Computed values

When B on Si's site next to a vacancy of C in 4H-SiC (P63mc) (4H polytype, charge 0, spin 1/2, on the hexagonal site of C and the quasi-cubic site of Si, about Cs symmetry, nucleus: Si with 4 C at 1.88 Å, 3.04 Å from the atom with the most spin, mean of 2 alike) is calculated with r2SCAN on HSE06 geometries (remark: the isotropic part lacks core polarization), the isotropic ²⁹Si hyperfine parameter A_iso is -27.0 MHz and the A_dip(²⁹Si) (A∥ = A_iso + 2A_dip) is -2.22 MHz.
We ran PBEsol on HSE06 geometries on the B-Pt pair (B_Si–Pt_Si) in diamond cubic silicon (Fd-3m, no. 227) (charge 0, spin 1/2, about C3v symmetry, nucleus: Si with 4 Si at 2.35 to 2.38 Å, 7.83 Å from the atom with the most spin, mean of 3 alike) (remark: the isotropic part lacks core polarization) and found that its isotropic ²⁹Si hyperfine parameter A_iso is -4.89 MHz and its A_dip(²⁹Si) (A∥ = A_iso + 2A_dip) is -1.30 MHz.
When a Fe interstitial defect (Fe_i) in beta-silicon nitride (charge -2, spin 1, about Cs symmetry, nucleus: Si with 4 N at 1.71 to 1.74 Å, 3.69 Å from the atom with the most spin, mean of 2 alike) is calculated with HSE06 (remark: the isotropic part lacks core polarization), the isotropic ²⁹Si hyperfine parameter A_iso is 9.59 MHz and the A_dip(²⁹Si) (A∥ = A_iso + 2A_dip) is -0.39 MHz.
When a Cu interstitial defect (Cu_i) in zinc-blende SiGe (an ordered alloy, charge 0, spin 1/2, about Td symmetry, nucleus: Si with 4 Ge at 2.41 to 2.44 Å and 1 Cu at 2.45 Å, 2.45 Å from the atom with the most spin, mean of 4 alike) is calculated with PBEsol on HSE06 geometries (remark: probably depends on the cell's size; the isotropic part lacks core polarization), the isotropic ²⁹Si hyperfine parameter A_iso is -29.3 MHz and the A_dip(²⁹Si) (A∥ = A_iso + 2A_dip) is -0.14 MHz.
When the Zr vacancy (V_Zr) in zircon-type ZrSiO4 (charge +1, spin 1/2, about C1 symmetry, nucleus: Si with 4 O at 1.62 to 1.63 Å, 3.47 Å from the atom with the most spin) is calculated with r2SCAN on HSE06 geometries (remark: the state is in doubt; the isotropic part lacks core polarization), the isotropic ²⁹Si hyperfine parameter A_iso is 1.29 MHz and the A_dip(²⁹Si) (A∥ = A_iso + 2A_dip) is -0.35 MHz.
We ran PBEsol on HSE06 geometries on the O vacancy (V_O) in hafnium silicate (HfSiO4) (I4_1/amd, no. 141) (charge -3, spin 1/2, about Cs symmetry, nucleus: Si with 3 O at 1.77 to 1.78 Å and 1 Hf at 2.53 Å, 2.53 Å from the atom with the most spin) (remark: the state is in doubt; the isotropic part lacks core polarization) and found that its isotropic ²⁹Si hyperfine parameter A_iso is 25.7 MHz and its A_dip(²⁹Si) (A∥ = A_iso + 2A_dip) is -16.0 MHz.
When the N-N pair (N_O–N_O) in α-quartz silica (charge +1, spin 1/2, about C1 symmetry, nucleus: Si with 3 O at 1.59 to 1.62 Å and 1 N at 1.87 Å, 1.87 Å from the atom with the most spin) is calculated with DD-PBE0 on HSE06 geometries (remark: the isotropic part lacks core polarization), the isotropic ²⁹Si hyperfine parameter A_iso is 14.4 MHz and the A_dip(²⁹Si) (A∥ = A_iso + 2A_dip) is -1.45 MHz.
When a vacancy of N next to a vacancy of Si in Si2N2O (Cmc21) (charge 0, spin 1/2, about C1 symmetry, nucleus: Si with 1 O at 1.63 Å and 3 N at 1.72 to 1.73 Å, 1.72 Å from the atom with the most spin, mean of 2 alike) is calculated with DD-PBE0 on HSE06 geometries (remark: the isotropic part lacks core polarization), the isotropic ²⁹Si hyperfine parameter A_iso is 32.2 MHz and the A_dip(²⁹Si) (A∥ = A_iso + 2A_dip) is -0.65 MHz.